{"compound": "amorphous InZnO_x (In/Zn = 5/1)", "system": "In atom (bonded to 6 O at 2.10 to 2.34 Å), pristine, quenched model 5", "method": "HSE06 on r²SCAN geometries", "remark": "such values missed their lab check, which had only other elements; a learned potential made the glass", "quadrupole coupling C_Q of ¹¹⁵In [MHz]": -111}
{"compound": "amorphous InZnO_x (In/Zn = 1/1)", "system": "In atom (bonded to 6 O at 2.13 to 2.32 Å), pristine, quenched model 7", "method": "HSE06 on r²SCAN geometries", "remark": "such values missed their lab check, which had only other elements; a learned potential made the glass", "quadrupole coupling C_Q of ¹¹⁵In [MHz]": -159}